OH-terminated amorphous HfO2 (6.7 OH nm⁻²), HfCl4 adsorbed on a full inhibitor layer of benzoic acid (bound by PhCOOH + OH* → C7H5O2* + H2O; 5.0 per nm²), 1.19 nm² supercell, gas pressure 10 Pa by transition-state theory on r2SCAN+rVV10 (remark: not checked against measurements; one patch of a glass that a learned potential made; with estimated vibrations) → log10 of the equilibrium site occupancy (fraction of sites) by the intact molecule at 250 °C, neglecting reactions -9.3
clean (100) surface of copper, bis(ethylcyclopentadienyl)ruthenium adsorbed on a full inhibitor layer of (dimethylamino)trimethylsilane (bound by SiMe3(NMe2) → SiC5H14N* + ½ H2; 2.0 per nm²), less one molecule per cell,, 1.01 nm² supercell, gas pressure 10 Pa by transition-state theory on optB88-vdW//r2SCAN+rVV10 (remark: not checked against measurements; crowded by its periodic images; with estimated vibrations) → log10 of the equilibrium site occupancy (fraction of sites) by the intact molecule at 250 °C, neglecting reactions -3.7
amorphous MoO3 with 4.1 OH per nm² (a model of molybdenum's native oxide), MoCl5 adsorbed on a full inhibitor layer of butylphosphonic acid (bound by BuPO3H2 + OH* → PC4H10O3* + H2O; 3.4 per nm²), 1.46 nm² cell, gas at 10 Pa by transition-state theory on rev-vdW-DF2//r2SCAN+rVV10 (remark: not checked against measurements; one patch of a glass that a learned potential made; with estimated vibrations) → log10 of the equilibrium site occupancy (fraction of sites) by the intact molecule at 400 °C, neglecting reactions -7.0
amorphous Al2O3 with 7.2 OH per nm², H2 adsorbed on a full inhibitor layer of 1-octanethiol (bound by OctSH + OH* → C8H17S* + H2O; 4.5 per nm²), 1.11 nm² cell, gas at 10 Pa by transition-state theory on r2SCAN+rVV10 (remark: this method missed its lab check on layers' densities and losses; one patch of a glass that a learned potential made; the slab has a lower form) → log10 of the equilibrium site occupancy (fraction of sites) by the intact molecule at 250 °C, neglecting reactions -9.2